compound  symmetry  system  method  remark  result
AlV$_{2}$C MAX phase  P6$_{3}$/mmc  uniaxial strain ∥ [0001]: +3%  r2SCAN  -  electronic density of states near the Fermi level (within about 0.2 eV) 0.545 states/eV per atom; strain energy 9.650 meV atom⁻¹; stress along the uniaxial loading direction (positive for tension) 8.662 GPa
Ca-Fe-Co-Bi compound CaFeCoBi$_{2}$  I$\bar{4}$m2  -  PBE  -  electronic density of states near the Fermi level (within about 0.2 eV) 0.882 states/eV per atom; electron spin polarization in an energy window around E$_{F}$ -56.37 %; highest spin moment of any atom 2.717 Bohr magnetons
Fe-Co-Mn compound FeCoMn$_{2}$  Fm$\bar{3}$m  cell parameters taken from FeCoPd$_{2}$  PBE  -  electronic density of states near the Fermi level (within about 0.2 eV) 0.893 states/eV per atom; average Fermi velocity 2.586 10⁵ m/s; electron spin polarization in an energy window around E$_{F}$ 81.70 %; highest spin moment of any atom 2.935 Bohr magnetons
TiNbO$_{4}$ (titanium niobium oxide)  I$\bar{4}$m2  uniaxial strain ∥ [001]: +1.5%  PBEsol  -  electronic density of states near the Fermi level (within about 0.2 eV) 0.586 states/eV per atom; electron spin polarization in an energy window around E$_{F}$ 65.28 %; highest spin moment of any atom 0.429 Bohr magnetons; strain energy 0.463 meV atom⁻¹; stress along the uniaxial loading direction (positive for tension) 1.127 GPa
ordered Ge$_{0.75}$Sn$_{0.25}$  R3m  -  r2SCAN  -  electronic density of states near the Fermi level (within about 0.2 eV) 0.035 states/eV per atom
NbW$_{4}$C$_{5}$ (niobium tungsten carbide)  P$\bar{6}$m2  -  PBEsol  -  electronic density of states near the Fermi level (within about 0.2 eV) 0.263 states/eV per atom
Mn$_{6}$RuPdN$_{2}$ (manganese ruthenium palladium nitride)  P4/mmm  +1.5% biaxial (001) strain at constant perpendicular cell length  PBE  doubtful  electronic density of states near the Fermi level (within about 0.2 eV) 0.775 states/eV per atom; electron spin polarization in an energy window around E$_{F}$ 15.58 %; highest spin moment of any atom 2.911 Bohr magnetons; strain energy 5.902 meV atom⁻¹; average in-plane normal stress (+ tensile, − compressive) 5.001 GPa
W-Pt compound WPt  P4/mmm  uniaxial strain ∥ [110]: -4.5%  revPBE+SOC  -  electronic density of states near the Fermi level (within about 0.2 eV) 0.683 states/eV per atom; average Fermi velocity 4.471 10⁵ m/s
B31 RhGe  -  sheared by +3.6% between the [001] and [010] axes  PBEsol  -  electronic density of states near the Fermi level (within about 0.2 eV) 0.479 states/eV per atom
HfSnTe4  -  sheet  PBE  doubtful  electronic density of states near the Fermi level (within about 0.2 eV) 0.292 states/eV per atom
lead hafnium niobium oxide (Pb2HfNbO6)  #123  -  PBEsol  -  electronic density of states near the Fermi level (within about 0.2 eV) 0.364 states/eV per atom
VTaCN  Pmm2  -  rVV10  -  electronic density of states near the Fermi level (within about 0.2 eV) 0.675 states/eV per atom; electron spin polarization in an energy window around E$_{F}$ -4.13 %; highest spin moment of any atom 0.069 Bohr magnetons
IrNiGeSi  Pm  -2.25% biaxial strain in the (001) plane, other dimensions held  PBE  -  electronic density of states near the Fermi level (within about 0.2 eV) 0.360 states/eV per atom; strain energy 19.25 meV atom⁻¹; average in-plane normal stress (+ tensile, − compressive) -10.24 GPa
Ti-V-Zn compound TiVZn$_{6}$  P4/mmm  +1.5% axial strain along [110] at fixed cross-section  r2SCAN  -  electronic density of states near the Fermi level (within about 0.2 eV) 0.608 states/eV per atom; strain energy 2.038 meV atom⁻¹; stress along the uniaxial loading direction (positive for tension) 3.076 GPa
TiAlGeN  P$\bar{6}$m2  -3% biaxial (0001) strain at constant perpendicular cell length  rev-vdW-DF2  doubtful: the k-mesh, or the interpolation on it, may be too coarse  electronic density of states near the Fermi level (within about 0.2 eV) 0.327 states/eV per atom
TiNbCl$_{6}$ (titanium niobium chloride)  Fm$\bar{3}$m  -  AM05  -  electronic density of states near the Fermi level (within about 0.2 eV) 0.636 states/eV per atom
InCuAsCl  I2$_{1}$2$_{1}$2$_{1}$  biaxially strained by -1% in the (100) plane  LDA  doubtful  electronic density of states near the Fermi level (within about 0.2 eV) 0.019 states/eV per atom
C16 FeZr$_{2}$  -  sheared by +3.38% between the [001] and [110] axes  r2SCAN  -  electronic density of states near the Fermi level (within about 0.2 eV) 0.869 states/eV per atom; strain energy 1.796 meV atom⁻¹; σ$_{shear}$ 0.881 GPa
Si$_{4}$C$_{3}$Ge  Cm  uniaxial strain ∥ [001]: +1%  PBEsol  -  electronic density of states near the Fermi level (within about 0.2 eV) 0.114 states/eV per atom; strain energy 0.986 meV atom⁻¹; stress along the uniaxial loading direction (positive for tension) 2.501 GPa
WNbS$_{2}$Se$_{2}$  P3m1  -2.4% biaxial (0001) strain at constant perpendicular cell length  MS2  -  electronic density of states near the Fermi level (within about 0.2 eV) 0.442 states/eV per atom
CaAgScN$_{2}$ (calcium silver scandium nitride)  R3m  -  TPSS  -  electronic density of states near the Fermi level (within about 0.2 eV) 0.530 states/eV per atom
GaBNP  Cm  -  TPSS  -  electronic density of states near the Fermi level (within about 0.2 eV) 0.136 states/eV per atom
CoAg2Al  P3m1  at 10 GPa  r2SCAN  -  electronic density of states near the Fermi level (within about 0.2 eV) 0.343 states/eV per atom; average Fermi velocity 6.270 10⁵ m/s; electron spin polarization in an energy window around E$_{F}$ -9.89 %; highest spin moment of any atom 1.554 Bohr magnetons
RbNi$_{2}$As$_{2}$ (rubidium nickel arsenide)  I4/mmm  -  SCAN  -  electronic density of states near the Fermi level (within about 0.2 eV) 0.493 states/eV per atom
Ta$_{5}$C$_{2}$N$_{3}$  R$\bar{3}$m  at 8 GPa  WC  -  electronic density of states near the Fermi level (within about 0.2 eV) 0.372 states/eV per atom
LaYV$_{2}$O$_{6}$ (lanthanum yttrium vanadium oxide)  P$\bar{3}$m1  spins antiparallel between neighbouring (0001) planes  PBE  doubtful  electronic density of states near the Fermi level (within about 0.2 eV) 0.401 states/eV per atom
Cs-Sr compound Cs$_{3}$Sr  Pm$\bar{3}$m  cell parameters taken from Rb$_{3}$Sr  PBEsol  -  electronic density of states near the Fermi level (within about 0.2 eV) 1.357 states/eV per atom; average Fermi velocity 2.875 10⁵ m/s; Voigt–Reuss–Hill shear modulus 2.16 GPa; polycrystalline Young's modulus (Hill) 5.62 GPa; single-crystal elastic constant C11 5.71 GPa; single-crystal elastic constant C12 4.17 GPa
B2 RuTa  Pm$\bar{3}$m  -  PBE  -  electronic density of states near the Fermi level (within about 0.2 eV) 1.555 states/eV per atom
PbTiN$_{2}$ (lead titanium nitride)  R$\bar{3}$m  at 8 GPa  PBEsol  -  electronic density of states near the Fermi level (within about 0.2 eV) 0.149 states/eV per atom
TiTaAl2  Pmmm  -  PBE+SOC  -  electronic density of states near the Fermi level (within about 0.2 eV) 0.627 states/eV per atom; average Fermi velocity 4.026 10⁵ m/s
Ta$_{3}$WTiC$_{5}$ (tantalum tungsten titanium carbide)  Imm2  -  PBEsol  -  electronic density of states near the Fermi level (within about 0.2 eV) 0.341 states/eV per atom
zinc-blende MnN  -  biaxially strained by -2% in the (110) plane  PBE  doubtful  electronic density of states near the Fermi level (within about 0.2 eV) 0.525 states/eV per atom